{"compound": "Ir(acac)(CO) + Si2H6 → Ir(SiH3)2(acac)(CO) (oxidative addition, gas phase)", "system": "acac: acetylacetonate", "method": "r²SCAN-D4//ωB97X-D3(BJ)", "remark": "the same calculation in ωB97M-V missed its lab check on transition metals' reaction enthalpies", "ΔH_rxn at 298 K [kJ mol⁻¹]": -295.2}
{"compound": "gaseous SnMe(NMe2)", "system": "name: (dimethylamido)(methyl)tin", "method": "ωB97M-V//ωB97X-D3(BJ)", "remark": "not checked against measurements", "vertical ionization energy [eV]": 8.05, "adiabatic ionisation potential (AIP) [eV]": 7.50, "vertical first electron affinity [eV]": 0.22, "adiabatic electron affinity E_ea [eV]": 0.44, "first VDE of the corresponding monoanion [eV]": 0.68}
{"compound": "gas-phase abstraction from AlH(CH3)2 by OH to form Al(CH3)2 and H2O", "method": "ωB97M-V//ωB97X-D3(BJ)", "ΔH_rxn at 298 K [kJ mol⁻¹]": -126.2, "reaction free energy ΔG at 100 °C and 1 bar [kJ mol⁻¹]": -125.9, "reaction free energy ΔG at 200 °C and 1 bar [kJ mol⁻¹]": -125.7, "reaction free energy ΔG at 300 °C and 1 bar [kJ mol⁻¹]": -125.5, "reaction free energy ΔG at 400 °C and 1 bar [kJ mol⁻¹]": -125.1}
{"compound": "hydroxylated α-cristobalite SiO2(101) (single silanols, 4.9 OH/nm²)", "system": "Si atom (in C2H7OSi; bonded to O and 2 C, and to O of the surface) of the adsorbed product of the step O-SiMe2(NMe2)* + H2O → O-SiMe2(OH)* + HNMe2 (earlier: SiMe2(NMe2)2 binds at O-H and loses NMe2 as HNMe2), surface coverage 0.61 nm⁻²", "method": "r²SCAN ΔSCF on r²SCAN+rVV10 geometries", "remark": "not checked against measurements; the product may have lower forms", "change in Si 2p3/2 binding energy from that of Si bonded to 2 N and 2 C in bis(dimethylamino)dimethylsilane (BDMADMS) vapour [eV]": 1.30, "initial-state part of the Si 2p3/2 shift (relative to Si bonded to 2 N and 2 C in gaseous SiMe2(NMe2)2) [eV]": 1.47, "final-state (screening) part of the Si 2p3/2 shift (relative to Si bonded to 2 N and 2 C in gaseous SiMe2(NMe2)2) [eV]": -0.17}
{"compound": "the gas-phase reaction InMe3 + HF → InMe2F + CH4", "method": "ωB97M-V//PBE0-D3(BJ)", "remark": "not checked against measurements; the barrier from the reactants' complex may be much higher", "enthalpy of activation at 298 K (one step, relative to separated reactants) [kJ mol⁻¹]": 1.2, "ΔG‡ (298 K, 1 bar), one step, relative to separated reactants [kJ mol⁻¹]": 40, "ΔG‡ (500 K, 1 bar), one step, relative to separated reactants [kJ mol⁻¹]": 67, "ΔG‡ (700 K, 1 bar), one step, relative to separated reactants [kJ mol⁻¹]": 94}
{"compound": "isolated neutral F–Lu atom pair", "system": "lowest state identified, atoms colliding head-on, vs. initial relative kinetic energy", "method": "scalar-relativistic PBE0", "remark": "not checked against measurements", "r_min(E = 1000 eV) [angstrom]": 0.488, "r_min(E = 3000 eV) [angstrom]": 0.334}
{"compound": "N dopant on the O sublattice at the (100)-plane 180° domain wall in tetragonal PbTiO3", "system": "under SrTiO3 epitaxial constraint on a and b, charge state -1, defect at (0, 0.5, 0.5) in paraelectric-cell coordinates, wall area per defect 65 Å²", "method": "HSE06 on r²SCAN+rVV10 geometries", "remark": "not checked against measurements; uncorrected for its images' field, which can attract the wall", "domain-wall binding energy of the defect (positive = bound) [eV]": 0.042, "magnitude of the energy change of the defect from one domain to the other [eV]": 0.000}
{"compound": "hydroxylated monoclinic HfO2(-111), with 2.3 terminal OH and 2.3 bridging OH per nm²", "system": "N atom (bonded to H and 2 C; donating an H bond to O) of intact adsorbed pyrrole, coverage 0.76 per nm²", "method": "PBEsol ΔSCF on r²SCAN+rVV10 geometries", "remark": "not checked against measurements", "core-level N 1s binding-energy shift (relative to N bonded to H and 2 C in gaseous pyrrole) [eV]": -1.12}
{"compound": "the aqueous cleavage of the Si-N bond of Si(OH)3-NH2 (a cluster model of silicon nitride) by acid hydrolysis with H3O⁺", "system": "6 further explicit waters, etchant at 1 mol/L, associative path", "method": "PBE0-D3(BJ)/SMD//B3LYP-D4", "remark": "this method missed its lab check; in ωB97M-V/SMD it lies below a neighboring minimum, so is no barrier from that side", "free energy of the hydrogen-transfer transition state TS2 with respect to the isolated reactants at 25 °C [kJ mol⁻¹]": -14.7}
{"compound": "amorphous Si3N4 with 4.3 NH2 and 4.3 NH per nm²", "system": "reaction N-H* + HfCp2Cl2 → N-Hf(C5H5)2Cl* + HCl (HfCp2Cl2 = dichlorobis(cyclopentadienyl)hafnium), 1.16 nm² cell", "method": "r²SCAN+rVV10", "remark": "its edge-sharing tetrahedra may be unusually reactive; one patch of a glass that a learned potential made; the slab has a lower form", "bond distance of the new Hf-N bond in the final state [angstrom]": 2.05}
{"compound": "gaseous GeHF3", "system": "name: trifluorogermane", "method": "CCSD(T)//ωB97X-D3(BJ)", "remark": "not checked against measurements", "adiabatic ionisation potential (AIP) [eV]": 13.32, "adiabatic electron affinity E_ea [eV]": 0.44, "first VDE of the corresponding monoanion [eV]": 2.91}
{"compound": "aqueous-phase ligand exchange [Ni(H2O)6]²⁺ + NCS⁻ → [Ni(NCS)(H2O)5]⁺ + H2O", "system": "ligand, in any protonation state: thiocyanate", "method": "r²SCAN-D4/SMD//B3LYP-D4 with no outer waters", "remark": "the same calculation in ωB97M-V/SMD missed its lab check; the method's mean absolute error on like measurements is 8.8 log units", "log K for binding at 25 °C": 8.0}
{"compound": "additional O atom in a-TaC", "system": "in one cell, at the highest saddle of the easiest endless path, with nearby atoms Ta 1.89, Ta 2.03, C 2.30 Å away, without zero-point energy", "method": "RPBE on rescaled r²SCAN geometries", "remark": "not checked against measurements; the glass itself settled at a site, which makes this unsure; a most stable site has a host atom moved to another place, and a lower one may have been missed; for H in metallic glasses such barriers are mostly above the measured ones; a learned potential made the glass", "diffusion activation energy [eV]": 3.48}
{"compound": "the reaction CNH* → NH* + C* on Si/Ti-terminated C54-TiSi2(131) (axes a < b < c)", "method": "harmonic transition-state theory on RPBE//rev-vdW-DF2", "remark": "the surface itself rearranges", "common logarithm of the rate constant of the back reaction in s⁻¹ per site, at 300 °C and unit coverages": -3.6}
{"compound": "reaction Mo(CH3C(CH2)(CH3)N)* → Mo* + CH3C(CH2)(CH3)N* on Si-terminated tetragonal MoSi2(112)", "method": "r²SCAN+rVV10//rev-vdW-DF2", "remark": "this method puts whole depositions too far uphill; the surface itself rearranges", "Δ_rE for separately adsorbed species [eV]": -0.14}
{"compound": "initially bare Pt(111), after adsorbing 11.2 Br per nm²", "system": "0.80 nm² cell", "method": "r²SCAN+rVV10", "remark": "a rebuilt layer, which a real surface needn't reach; r2SCAN+rVV10's magnetism here may be an artefact", "total number of ruptured back bonds in the cell": 9}
{"compound": "inward diffusion of O at the Si-terminated CoSi2(111) surface", "system": "2.0 O atoms/nm², from its most stable site up to 2.58 Å deep to that 2.58 to 5.16 Å deep", "method": "r²SCAN+rVV10 on rescaled rev-vdW-DF2 geometries", "remark": "not checked against measurements; the thin clean slab is slightly more stable with its upper planes slid", "E_a (overall, without ZPE) [eV]": 0.84}
{"compound": "a-In–Ga–Zn–O with cation ratio In:Ga:Zn = 1:3:6", "system": "O atom (neighbours Ga at 1.84 Å (which has 4 O), Ga at 1.96 Å (3 O), Zn at 2.08 Å (4 O), Zn at 2.14 Å (5 O); 3.02 Å from the defect) at an O vacancy holding two H (charge 0; as two H on metals; the missing O was bonded to 1 Ga and 3 Zn; nearest metals Zn at 2.0 Å, Zn at 2.1 Å, Ga at 2.6 Å, Zn at 2.8 Å and Zn at 3.3 Å)", "method": "r²SCAN", "remark": "such values missed their lab check; a learned potential made the glass", "¹⁷O quadrupole coupling C_Q (eQV_zz/h) [MHz]": -3.43, "EFG asymmetry parameter η": 0.87}
{"compound": "V_O near the interface of orthorhombic Hf0.5Zr0.5O2 with its (100) face on amorphous SiO2", "system": "3.0 Å into the orthorhombic Hf0.5Zr0.5O2 from interface 1, at a site bonded to 2 Hf + 2 Zr, Fermi level at the VBM of orthorhombic Hf0.5Zr0.5O2, against O2 molecules", "method": "HSE", "remark": "one site in one model; not checked against measurements", "defect formation energy in charge state +1 [eV]": 2.13, "defect formation energy in charge state 0 [eV]": 6.27, "defect formation energy in charge state -1 [eV]": 11.35, "defect formation energy in charge state -2 [eV]": 16.53}
{"compound": "NbAs", "space_group": "I4_1md", "system": "free-standing 1.18 nm thick (001) film, thickness: 8 atomic layers, termination: asymmetric (Nb on top), top-side adsorbate: ordered N at 8.3 atoms/nm², temperature: 300 K, transport axis: in-plane <100> with the higher conductance", "method": "r²SCAN", "remark": "not checked against measurements", "G_ball/W [G₀/nm]": 6.26, "ballistic conductance normalised to cross-sectional area [×10¹⁵ S/m²]": 0.411, "area-normalized ballistic conductance relative to bulk": 8.15, "ratio of electrical conductivity to that of the bulk for a common constant relaxation time": 6.30}
{"compound": "Pd3Bi2S2", "space_group": "C2/m", "system": "r2SCAN-relaxed structure, c < b < a", "method": "LAK + Boltzmann transport with a constant relaxation time", "remark": "the same calculation in r2SCAN missed its lab check on Hall coefficients for a constant mean free path; so anisotropic that a polycrystal's value can lie far from the mean", "direction-averaged ordinary low-field Hall coefficient R_H at 295 K (negative for electrons) [×10⁻¹⁰ m³/C]": 4.04}
{"compound": "Ru(acac)3 adsorbed on Ru(10-11)", "system": "acac: acetylacetonate", "method": "RPBE//rev-vdW-DF2", "remark": "the same calculation in rev-vdW-DF2 missed its lab check; close to its periodic image, so may depend on the cell's size", "binding energy to the surface (negative if bound) [eV]": -0.76, "energy of formation from Ru(s), CH4(g), H2O(g) and H2(g) [eV]": 19.21}
{"compound": "clean (111) surface of copper", "system": "(cyclopentadienyl)tris(dimethylamido)hafnium adsorbed on a full inhibitor layer of butanethiol (bound by BuSH → C4H9S* + ½ H2; 6.1 per nm²), less one molecule per cell,, slab cell with a surface area of 1.48 nm²", "method": "r²SCAN+rVV10", "min. d(H···H) between adsorbate and inhibitor [angstrom]": 2.28, "height of the precursor's Hf relative to the undisturbed layer's topmost non-H atom [angstrom]": 2.7, "net molecular charge in the adsorbed state (Bader partitioning) [e]": 0.01}
{"compound": "a-In–Ga–Zn–O with cation ratio In:Ga:Zn = 5:1:6", "system": "Ga atom (bonded to 5 O; 3.66 Å from the defect) at an O vacancy holding one H (charge -1; as H on metal; the missing O was bonded to 1 In and 3 Zn; nearest metals Zn at 1.6 Å, Zn at 1.8 Å, In at 2.0 Å, Zn at 2.2 Å and Zn at 3.1 Å)", "method": "LAK on r²SCAN geometries", "remark": "such values missed their lab check; a learned potential made the glass; it may ionize in a larger cell; metals trap two of the electrons, and in HSE06 such forms are almost never as stable as charge +1", "⁷¹Ga quadrupole coupling constant (C_Q) [MHz]": -22.1}